{"compound": "MgAl2GeN4", "space_group": "I-42m", "method": "strained cells' stresses (r²SCAN)", "P-wave modulus M as provided to AMSET [GPa]": 336}
{"compound": "orthorhombic ZrGeTe4", "space_group": "No. 36", "method": "strained cells' stresses (r²SCAN+rVV10)", "P-wave modulus M as provided to AMSET [GPa]": 55}
{"compound": "trigonal tungsten sulfoselenide", "space_group": "No. 164", "method": "strained cells' stresses (r²SCAN+rVV10)", "P-wave modulus M as provided to AMSET [GPa]": 110}
{"compound": "trigonal Pb2Bi2Te4S", "space_group": "No. 164", "method": "strained cells' stresses (r²SCAN+rVV10)", "P-wave modulus M as provided to AMSET [GPa]": 63}
{"compound": "tetragonal LaCdAsO", "space_group": "No. 129", "method": "strained cells' stresses (r²SCAN)", "P-wave modulus M as provided to AMSET [GPa]": 119}
{"compound": "cadmium tin phosphide chalcopyrite", "method": "strained cells' stresses (r²SCAN)", "P-wave modulus M as provided to AMSET [GPa]": 107}
{"compound": "BaIn2Sb4", "space_group": "Pnma", "method": "strained cells' stresses (r²SCAN)", "P-wave modulus M as provided to AMSET [GPa]": 61}
{"compound": "monoclinic Mg2HgTe3", "space_group": "No. 9", "method": "strained cells' stresses (r²SCAN+rVV10)", "P-wave modulus M as provided to AMSET [GPa]": 57}
{"compound": "monoclinic Cs3Bi7Se12", "space_group": "No. 8", "method": "strained cells' stresses (r²SCAN)", "P-wave modulus M as provided to AMSET [GPa]": 49}
{"compound": "orthorhombic caesium telluride", "space_group": "No. 62", "method": "strained cells' stresses (r²SCAN)", "P-wave modulus M as provided to AMSET [GPa]": 16}
{"compound": "monoclinic Cd4SiSe6", "space_group": "No. 9", "method": "strained cells' stresses (r²SCAN+rVV10)", "P-wave modulus M as provided to AMSET [GPa]": 64}
{"compound": "4H-zinc sulphide", "method": "strained cells' stresses (r²SCAN)", "P-wave modulus M as provided to AMSET [GPa]": 126}
{"compound": "LiCuO", "space_group": "I4/mmm", "system": "temperature: 300, carriers: holes, doping: 19", "method": "r2SCAN", "P-wave modulus M as provided to AMSET [GPa]": 128}
{"compound": "monoclinic CsIn5S8", "space_group": "No. 12", "method": "strained cells' stresses (r²SCAN+rVV10)", "P-wave modulus M as provided to AMSET [GPa]": 72}
{"compound": "tetragonal BeZnSi2P4", "space_group": "No. 82", "system": "temperature: 600, bands: hse06, carriers: holes, doping: 19", "method": "strained cells' stresses (r²SCAN)", "P-wave modulus M as provided to AMSET [GPa]": 186}
{"compound": "tetragonal ordered Mg0.75Hg0.25Te", "space_group": "No. 121", "system": "temperature: 900, bands: hse06, carriers: holes, doping: 19", "method": "strained cells' stresses (r²SCAN+rVV10)", "P-wave modulus M as provided to AMSET [GPa]": 57}